r2SCAN meta-GGA gives IrMnP (Pnma) a formation energy per atom of -0.6 eV/atom.
PBE0 gives TaCrO4 (I4_1md) a formation energy per atom of -2.7 eV/atom.